With PBEsol with the coupling to phonons, we obtain for TaSeBr (C2/m, #12) a Sommerfeld coefficient of 3.55 mJ/(mol K²).